Crystal, System, Functional, Remark, Equilibrium charge state with EF = E_VBM of In0.5Ga0.5As [e], Lowest-energy charge state with the Fermi level at the In0.5Ga0.5As CBM [e]
"As dangling bond (backed by one Al, one Ga and one In) with added S near the interface of Al2O3 on As-terminated In0.5Ga0.5As(001)", "within In0.5Ga0.5As at 0.8 Å from interface 2, formed by Al2O3 and the lower In0.5Ga0.5As(001) surface terminated by arsenic", HSE06, one site in one model; shallow levels aren't counted; a lower structure may be missing; the passivant also bonds to other atoms; a nearby site is lower; a lower state of another sort isn't counted, 0.00, -1